DFT results

Ca2RuAlO6 (space group Fm-3m) by GGA-PBEsol (remark: not the ground state) → magnetic moment 0.21 μB/atom
vanadium nickel phosphide VNi₅P (space group P4/mmm, tetragonal) by HSE12 → magnetic moment 0.30 μB/atom
calcium iridium iron germanide CaIrFeGe₂ (space group I4̄m2, tetragonal), (100) face, 8.1 Å thick film by GGA-PBEsol → magnetic moment 0.40 μB/atom
Rh₂Co₃Ni intermetallic (space group P3m1, trigonal), (112̄0) face, 6.4 Å thick film by vdW-DF-cx → magnetic moment 1.10 μB/atom
calcium ruthenium oxide CaRuO₃, (001)-oriented film, ~8 Å thick, outermost O replaced by Se by optPBE-vdW → magnetic moment 0.11 μB/atom
neptunium sulfide NpS₂ (space group P4/nmm, tetragonal), (001) face, 7.5 Å thick film by LDA → magnetic moment 1.17 μB/atom
titanium chromium telluride TiCr₃Te₈ (space group R3̄m, rhombohedral), 2D sheet, number of layers: 1 by HSE → magnetic moment 0.65 μB/atom
GdScO3 (space group Pnma) by HSE → magnetic moment 1.40 μB/atom
hexagonal U₃O₈, (101̄0) face, 11.7 Å thick film by r²SCAN → magnetic moment 0.18 μB/atom
TaFe (space group Pm-3m), (110) surface, 6.4 Å film by GGA-PBEsol → magnetic moment 0.05 μB/atom
CrCo3 (space group I4/mmm), (100) surface, 3.5 Å film by HSE → magnetic moment 2.54 μB/atom
Hf₂Co₄Ga₃ intermetallic (space group C2/m, monoclinic), (010) face, 4.3 Å thick film by HSE → magnetic moment 0.44 μB/atom